Computed values

| Formula | Space group | Case | Functional | Remark | Result | measured |
|---|---|---|---|---|---|---|
| Hf₂SnSiO₈ | I-4m2, no. 119 | -1.2% uniaxial strain along [110] | GGA-PBE | - | unit-cell edge length a 6.756 Å; unit-cell edge length c 6.432 Å; density 7.149 g/cm3; avg. NN distance rNN 1.852 Å; shortest Si–neighbor distance in the first coordination shell 1.658 Å; maximum distance from Si to its first-shell neighbors 1.658 Å | - |
| AlB₃N₄ | Imm2, no. 44 | - | PBE+D3(BJ) | - | unit-cell edge length a 2.629 Å; lattice parameter b 27.20 Å; unit-cell edge length c 4.486 Å; density 2.390 g/cm3; avg. NN distance rNN 1.500 Å | - |
| selenium disulphide | C2, no. 5 | at 1 GPa | PBE+D3(BJ) | - | unit-cell edge length a 6.933 Å; lattice parameter b 4.137 Å; unit-cell edge length c 9.328 Å; density 3.553 g/cm3; avg. NN distance rNN 2.142 Å; shortest Se–neighbor distance in the first coordination shell 2.282 Å | - |
| InGa3Al2N6 | P3m1 | - | GGA-PBEsol | - | unit-cell edge length a 3.210 Å; unit-cell edge length c 15.74 Å; density 5.461 g/cm3; avg. NN distance rNN 1.937 Å | - |
| V2FeNi3Ga2 | Pn-3m | - | GGA-PBE | - | unit-cell edge length a 5.795 Å | - |
| chromium diantimonide | Fdd2, no. 43 | -3% biaxial strain in the (010) plane | GGA-PBE | - | unit-cell edge length a 11.69 Å; lattice parameter b 14.05 Å; unit-cell edge length c 6.444 Å; density 7.419 g/cm3; avg. NN distance rNN 2.659 Å; shortest Sb–neighbor distance in the first coordination shell 2.658 Å | unstrained CrSb2 (loellingite, Pnnm): density 7.25 g/cm³ (80 K) |
| TaMoSe₄ | P-6m2, no. 187 | -1.2% biaxial strain in the (0001) plane | rev-vdW-DF2 | - | unit-cell edge length a 3.337 Å; unit-cell edge length c 13.00 Å; density 7.854 g/cm3; avg. NN distance rNN 2.565 Å; shortest Se–neighbor distance in the first coordination shell 2.546 Å; maximum distance from Se to its first-shell neighbors 2.584 Å | - |
| ScTaInC | P6₃mc, no. 186 | +1.6% biaxial strain in the (0001) plane | GGA-PBEsol | - | unit-cell edge length a 3.258 Å; unit-cell edge length c 14.49 Å; density 8.794 g/cm3; avg. NN distance rNN 2.417 Å; shortest C–neighbor distance in the first coordination shell 2.178 Å; maximum distance from C to its first-shell neighbors 2.272 Å | - |
| tetragonal rutile tin(IV) oxide | - | +2% biaxial strain in the (001) plane | GGA-PBEsol | - | unit-cell edge length a 4.869 Å; unit-cell edge length c 3.175 Å; density 6.652 g/cm3; avg. NN distance rNN 2.072 Å; shortest O–neighbor distance in the first coordination shell 2.072 Å; maximum distance from O to its first-shell neighbors 2.110 Å | unstrained SnO2 (rutile, P42/mnm): a = 4.74, c = 3.19 Å, density 6.85 g/cm³ |
| CoPd | P-6m2, no. 187 | +0.75% uniaxial strain along [0001] | GGA-PBEsol | - | unit-cell edge length a 2.648 Å; unit-cell edge length c 4.218 Å; density 10.72 g/cm3; avg. NN distance rNN 2.605 Å; shortest Pd–neighbor distance in the first coordination shell 2.605 Å; maximum distance from Pd to its first-shell neighbors 2.648 Å | - |
| Ba₂SrTi₃O₉ | P4mm, no. 99 | - | GGA-PBE | - | unit-cell edge length a 3.976 Å; unit-cell edge length c 12.44 Å; density 5.489 g/cm3; avg. NN distance rNN 2.084 Å; shortest Sr–neighbor distance in the first coordination shell 2.690 Å; maximum distance from Sr to its first-shell neighbors 2.921 Å | - |
| bcc elemental chromium | - | - | GGA-PBE | doubtful | unit-cell edge length a 2.848 Å; density 7.478 g/cm3; avg. NN distance rNN 2.466 Å | a = 2.89 Å (α, bcc, Pd-containing alloy, lattice constant unchanged from pure Cr), density 7.194 g/cm³ (bcc, 293 K, X-ray) |